Calculated properties

Zr3N4 (Fd-3m) by TASK → computed excess of the least direct gap over the band gap in TASK 0.20 eV
monoclinic Pb2S3 (C2/m) by HSE → computed band gap 0.1 eV
monoclinic Ba2Sr2AsPH2 (P21) by r²SCAN+rVV10 → computed least direct gap 1.65 eV
tetragonal Mo(SO4)S (P4/nmm) by r²SCAN+U → net moment 0.0 μB/atom
orthorhombic MgMnV(BO3)2 (Pnn2) by r²SCAN → largest atomic moment 4.16 μB, magnetisation 0.22 T, lead of parallel spins over the best other order -62.2 meV per magnetic atom
triclinic Rb12Th6P2Se17 (P1) by the Bethe-Salpeter equation (on r²SCAN's bands) → binding energy of the lowest singlet exciton by the Bethe-Salpeter equation 0.952 eV, height of the lowest singlet exciton above the lowest triplet 421.7 meV
cubic ThIrSb (F-43m), temperature: 300 by GGA-PBEsol → lattice thermal conductivity in its best direction at 300 K by the Boltzmann equation in PBEsol 2.03 W/(m K), mean lattice thermal conductivity with one isotope of each element at 300 K by the Boltzmann equation in PBEsol 2.04 W/(m K), share of the heat-carrying phonons' scattering that is by four-phonon collisions at 300 K by the Boltzmann equation in PBEsol 12.0 %, free path beyond which half of the heat is carried at 300 K by the Boltzmann equation in PBEsol 8.3 nm, lattice thermal conductivity along a at 300 K by the Boltzmann equation in PBEsol 2.03 W/(m K), lattice thermal conductivity along b at 300 K by the Boltzmann equation in PBEsol 2.03 W/(m K)
hexagonal BeW3O7 (P63) by r²SCANh → energy of formation -2.2 eV/atom
orthorhombic Lu3ZrN4 (Cmmm) by r²SCAN → net moment 0.0 μB/atom
cubic magnesium silver antimonide (MgAgSb) (F-43m) by Meep, on r²SCAN → wire-grid extinction ratio at 365 nm 39.1 dB, wire-grid transmittance at 365 nm 67 %
orthorhombic La2Cu2O5 (Pnma) by r²SCAN+U → energy of formation -2.4 eV/atom
rhombohedral InSiSe3 (R-3) by r²SCAN+rVV10 → shear modulus 19 GPa, Young's modulus 47 GPa